Calculated properties

We ran HSE06-D3(BJ)//r2SCAN+rVV10 with a CCSD(T) cluster correction on the etch step (*O)2Si(OH)2 + H2O(g) + NH3(g) → (*O)Si(OH)3 + *OH + NH3(g) (H2O breaking the Si-O back bond, with NH3 as the proton's relay) on α-quartz SiO₂(0001) slab at a geminal hydroxyl coverage of 9.7 OH/nm² (supercell cross-section 1.44 nm²) (remark: not checked against measurements; a better way to the gas may need less) and found that its desorption energy E_des of the volatile product is 0.36 eV.